First-principles data

r2SCAN run on Au4Ca2In3 (Cmce) finished: plasma frequency = 4.49 eV, rms Fermi velocity = 6.84 ×10⁵ m/s, resistivity times mean free path = 17.9 ×10⁻¹⁶ Ω m², lowest plasma frequency = 4.22 eV, highest plasma frequency = 4.67 eV, resistivity times mean free path along best axis = 16.5 ×10⁻¹⁶ Ω m²
r2SCAN run on EuLaP4Pd4 (P4/mmm) finished: field gradient Vzz (La) = -1.25 ×10²¹ V/m², field gradient's asymmetry (La) = 0.00, quadrupole coupling size (La) = 6.24 MHz, highest NQR line (La) = 1.34 MHz, field gradient Vzz (Eu) = -2.80 ×10²¹ V/m², field gradient's asymmetry (Eu) = 0.12
r2SCAN run on Tl8Bi (I4/mmm) finished: resistivity times mean free path along worst axis = 17.3 ×10⁻¹⁶ Ω m²
r2SCAN run on Cu4MgZr3 (I4/mmm) finished: magnetic moment = 0.2 μB/atom
r2SCAN run on Mg14SiZn (P-6m2) finished: reflectance (450 nm) = 87 %, reflectance (550 nm) = 87 %, reflectance (633 nm) = 86 %, reflectance (650 nm) = 86 %
r2SCAN+rVV10 run on Cl6OS6Ta2U (P-1) finished: elastic constant (C24) = 0.3 GPa, elastic constant (C25) = -0.5 GPa, elastic constant (C26) = 3.6 GPa, elastic constant (C34) = -5.0 GPa, elastic constant (C35) = 0.0 GPa, elastic constant (C36) = 1.4 GPa
r2SCAN run on CaInIrZn (Cmc2_1), iridium-193 Mössbauer spectra finished: isomer shift against Ir metal (Ir) = 0.62 mm/s
r2SCAN run on CLaNNi (P4/nmm) finished: mean interband ε2 from 800 to 2500 nm = 18